GaAl$_3$N$_2$P$_2$ (space group Pm, #6), under uniaxial strain of +3% in the [001] direction / LDA / average volume per atom 15 Å^3/atom
Ca$_3$GaO (space group Pm$\bar{3}$m, #221) / TM / formation energy per atom -1.4 eV/atom
Hf$_3$S$_3$SeTe$_2$ (space group P31m, #157) / r2SCAN+D3(BJ)-ATM / average volume per atom 26 Å^3/atom
Ru$_2$RhAl$_3$ (space group Cmmm, #65), using the Ru$_2$NiAl$_3$ cell parameters / HSE06 / lowest optical-branch frequency at the BZ center (negative for an imaginary mode) 141.9 cm⁻¹
Sr2Ta2O7 (space group Cmcm) / r2SCAN / theoretical energy gap 3.5 eV [measured: band gap = 4.6 eV (powder)]
GdNiAs (space group P6$_3$/mmc, #194) / HSE06 / average volume per atom 18 Å^3/atom
Ni$_2$CuZn (space group C2/m, #12), using the Ir$_2$CuZn cell parameters / LDA (VWN) / density of states within about 0.2 eV of the Fermi energy 0.879 states/eV per atom / average electron speed at the Fermi level 3.390 10⁵ m/s / highest spin magnetic moment among all atomic sites 0.000 Bohr magnetons
Al$_4$PAs$_3$ (space group R3m, #160) / HSE06 / theoretical smallest direct gap 2.924 eV
Cs$_2$RbMg$_3$H$_9$ (space group R$\bar{3}$m, #166), uniaxially strained by -3% along [11$\bar{2}$0], zero transverse strain / SevenNet-0 (machine-learned potential) / lowest optical-branch frequency at the BZ center (negative for an imaginary mode) 50.66 cm⁻¹
SrCaPd$_2$Au$_8$ (space group Imm2, #44) / BEEF-vdW / formation energy per atom -0.5 eV/atom
rhombohedral perovskite LaGaO$_3$, under uniaxial strain of +2.4% in the [1$\bar{1}$00] direction / PBEsol / lowest optical-branch frequency at the BZ center (negative for an imaginary mode) -26.11 cm⁻¹ / ε$_∞$ (isotropic average) 5.126 / orientationally averaged refractive index in the long-wavelength limit 2.264
Sn$_5$SSe$_3$Te (space group R3m, #160), using the Pb$_5$SSe$_3$Te cell parameters / r2SCAN / theoretical energy gap 0.4 eV
ScCoRhSi2 (space group I-4m2) / AM05 / average volume per atom 14 Å^3/atom
zinc-blende CdSe (space group F-43m), -2% biaxial strain in the (110) plane / HSE06 / theoretical smallest direct gap 1.446 eV / E$_{strained}$ − E$_{unstrained}$ 5.686 meV per atom / mean in-plane stress (negative in compression) -1.563 GPa [measured: unstrained CdSe (zincblende, F-43m): band gap = 1.7 eV (300 K)]
Ti4GeSi (space group I422) / SCAN+rVV10 (remark: doubtful: it includes the strain energy of another functional's geometry) / formation energy per atom -0.7 eV/atom
K$_2$RhO$_2$F (space group P$\bar{3}$m1, #164) / PBEsol+DMFT / largest screened d-shell local moment in the paramagnetic phase 0.019 Bohr magnetons / highest instantaneous on-site magnetic moment of the d electrons 1.025 Bohr magnetons
SrInF6 (space group Fm-3m) / HSE06 / isotropic Poisson ratio (VRH) 0.343
V$_2$NiSi (space group P4/mmm, #123) / rev-vdW-DF2 (remark: doubtful: it includes the strain energy of another functional's geometry) / formation energy per atom -0.4 eV/atom
Sc$_2$CS (space group R$\bar{3}$m, #166) / LDA / formation energy per atom -1.5 eV/atom
CuBiO$_2$ (space group C2/m, #12) / r2SCAN+rVV10 / theoretical energy gap 1.1 eV
MnFe$_2$Ni (space group R$\bar{3}$m, #166) / MACE-MPA-0 (machine-learned potential) / average volume per atom 11 Å^3/atom
Mo$_3$GeSi$_2$ (space group P4/mmm, #123) / PET-MAD-S 1.6 (machine-learned potential) / second-order elastic constant C$_{44}$ 119.3 GPa / isotropic Poisson ratio (VRH) 0.354 / longitudinal wave speed c$_L$ in a polycrystal 5.881 km s⁻¹ / S-wave velocity of the polycrystalline material 2.796 km s⁻¹ / Debye temperature derived from elastic moduli 386.9 K
Be$_2$CdZnSe$_4$ (space group R3m, #160) / LDA / formation energy per atom -0.6 eV/atom
LaPdAs (space group I4$_1$md, #109) / SevenNet-0 (machine-learned potential) / second-order elastic constant C$_{44}$ 17.77 GPa / isotropic Poisson ratio (VRH) 0.396 / longitudinal wave speed c$_L$ in a polycrystal 3.930 km s⁻¹ / S-wave velocity of the polycrystalline material 1.632 km s⁻¹ / Debye temperature derived from elastic moduli 193.3 K
YScIn2N4 (space group R3m), -1% uniaxial strain along [0001] / MS-PBEl / theoretical energy gap 1.5 eV
SrV$_2$O$_6$ (space group C2/m, #12) / PBEsol+DMFT / largest screened d-shell local moment in the paramagnetic phase 0.000 Bohr magnetons / highest instantaneous on-site magnetic moment of the d electrons 1.464 Bohr magnetons
AuIn$_4$AlTe$_8$ (space group P$\bar{4}$2m, #111) / PET-OMAD-S (machine-learned potential) / formation energy per atom -0.3 eV/atom
BiInO2S (space group P4mm) / HSE06 / theoretical smallest direct gap 3.327 eV
Na$_2$ThBrCl$_5$ (space group Cm, #8) / HSE06+D3(BJ) / theoretical energy gap 6.1 eV
Zr$_3$SiSe (space group Cmcm, #63) / r2SCAN / ρ 6.079 g/cm^3 / mean nearest-neighbour (NN) spacing 2.633 angstrom / lattice parameter a 3.668 angstrom / lattice constant b 12.45 angstrom / length of lattice vector c 9.113 angstrom / ⟨d$_{NN}$⟩ (Se site, 6-fold coordination) 2.660 angstrom
PtNbSe$_4$ (space group P2/m, #10) / rVV10 / average volume per atom 23 Å^3/atom
NiAs-type ScTe, (11$\bar{2}$0)-plane biaxial strain: +2% / LDA / average volume per atom 24 Å^3/atom